crystal & space group & system & method & remark & result \\
\hline
diamond-cubic Ge & Fd-3m & vacancy of Ge next to a vacancy of Ge, in its lowest form at each charge & DFT-HSE06 & the spin is unsure & relaxation volume ΔV_rel of the 0 charge state -26.5 Å³; dE_f/dε for biaxial strain in the (001) plane, tension positive, q = 0 156 meV/%; rate of change of the formation energy with uniaxial-stress tensile strain along [110], q = 0, lowest value over orientations 21 meV/%; maximum ∂E_form/∂ε over orientations, uniaxial tension along [110] with lateral relaxation, charge state 0 132 meV/% \\
amorphous oxide with a metal composition of In:Ga:Zn = 1:4:1 & - & O atom (bonded to 3 Ga; 3.66 Å from the defect) at interstitial H (charge +1; as a hydroxyl; nearest metals Ga at 2.4 Å, Ga at 2.4 Å, Ga at 2.8 Å, Zn at 2.9 Å and Ga at 3.0 Å) & HSE06 on r²SCAN geometries & such values missed their lab check; a learned potential made the glass & electric quadrupole coupling constant C_Q of the O-17 nucleus 5.27 MHz \\
gaseous TiCl4(NCMe) & - & name: (acetonitrile)tetrachlorotitanium & G0W0@ωB97X-D3(BJ)//ωB97X-D3(BJ) & not checked against measurements & binding energy of the occupied level numbered 13 from the HOMO, degenerate sets counted once 24.8 eV; binding energy of the occupied level numbered 14 from the HOMO, degenerate sets counted once 26.1 eV; binding energy of the occupied level numbered 15 from the HOMO, degenerate sets counted once 30.2 eV \\
rutile-type TiO₂ with 2 substitutional Al on the Ti sublattice and 1 vacancy on the O sublattice per 8-formula-unit cell & - & lowest-energy config. found, fully strained (101) epi film on RuO₂, SG P1, ideal rutile a, b, c axes & DFT (LDA) & not checked against measurements; the film keeps a shear from its dopants' order & a-axis lattice constant 4.536 angstrom; b-axis lattice constant 4.431 angstrom; c-axis lattice constant 2.934 angstrom \\
single iridium atom substituted into the palladium lattice 4.5 Å beneath the (111) face & - & - & BEEF-vdW on rescaled rev-vdW-DF2 geometries & the same calculation in rev-vdW-DF2 missed its lab check on pure metals & Ir-for-Pd substitution energy vs. solid iridium and palladium 0.48 eV \\
amorphous Ga-Zn oxide (Ga:Zn = 2:1) & - & Zn atom (bonded to 4 O; to 5 O without the defect; 2.87 Å from the defect) at an O vacancy holding one H (charge +1; as H on metal; the missing O was bonded to 2 Ga and 1 Zn; nearest metals Ga at 1.7 Å, Zn at 2.0 Å, Ga at 2.5 Å, Zn at 2.9 Å and Ga at 3.1 Å) & LAK on r²SCAN geometries & such values missed their lab check; a learned potential made the glass; includes a lasting rearrangement of the glass & ⁶⁷Zn quadrupole coupling constant (C_Q) 22.8 MHz \\
ordered Hf₀.₅Zr₀.₅O₂ & Cmmm, orthorhombic & Zr-site Pt & DD-RSH-CAM & spin-orbit coupling matters here, and is left out; less sure for a partly filled d or f shell & transition level (+2/0) above Ev 1.35 eV; transition level (+2/0) below Ec 5.17 eV; transition level (-2/-4) above Ev 4.91 eV; transition level (-2/-4) below Ec 1.61 eV \\
BN & F-43m & Sb migration by the interstitial mechanism, path: the lowest for long-range travel, charge +3 & DFT-r2SCAN & depends on the cell's size; a rival form or path lies close; not checked against measurements & migration energy Em at ΔV/V0 = -1.5% (hydrostatic) 6.462 eV; migration energy Em at ΔV/V0 = +1.5% (hydrostatic) 5.986 eV; migration energy at -2% biaxial strain in the (001) plane for the most favorable orientation 5.878 eV; migration energy at +2% biaxial strain in the (001) plane for the most favorable orientation 4.988 eV; lowest migration barrier over all orientations with uniaxial stress along [110] giving -1% strain 6.170 eV; lowest migration barrier over all orientations with uniaxial stress along [110] giving +1% strain 5.813 eV \\
tetragonal CuAl₂ & I4/mcm, tetragonal & freestanding 1.1-nm-thick (100)-oriented thin film, 11 atomic layers, Al termination on both faces, as-cut d12 = 1.09 Å to the subsurface Al layer, ordered F overlayer on the top face, coverage 3.5 atoms nm⁻², T = 300 K, I ∥ [001], atomic-sphere projection & DFT-r2SCAN & partly reconstructed from the ideal cut & fraction of the ballistic conductance carried by the adsorbed F atoms 0.9 %; G_layer/G_total (ballistic, layer 1 from the top, Al) 6.3 %; G_layer/G_total (ballistic, layer 2 from the top, Al) 6.6 %; G_layer/G_total (ballistic, layer 3 from the top, Cu) 15.5 %; G_layer/G_total (ballistic, layer 4 from the top, Al) 5.1 %; G_layer/G_total (ballistic, layer 5 from the top, Al) 6.0 % \\
SiON wet-etch step in which H₃PO₄ and H₃O⁺ jointly cleave the Si-O bond of the model cluster Si(NH₂)(OH)₂-OSiH₃ in water & - & microsolvated by 3 additional H2O, c(preassociated etchant) = 1 mol/L, associative path & ωB97M-V/SMD//B3LYP-D4 & this method missed its lab check & ΔGPC relative to isolated reactants (T = 25 °C) 4.2 kJ mol⁻¹ \\
antiferrodistortive SrTiO₃ & - & Ti-site Mo, M_tot = 2 μ_B at q = 0, M_tot = 3 μ_B at q = -1 & DFT-HSE06 & depends on the cell's size; may include a distortion of the host itself & ΔQ (0/-1) 1.54 amu^½ Å; largest shift in atomic position between the relaxed 0 and -1 charge states 0.08 angstrom \\
polar orthorhombic HfO₂ (space group Pca2_1) with 6.25% of the cations replaced by Sc and 6.25% by V & - & unstressed, disorder represented by a single Hf₂₈Sc₂V₂O₆₄ quasirandom cell & DFT-r2SCAN & not checked against measurements & average high-frequency dielectric constant ε∞ 4.92 \\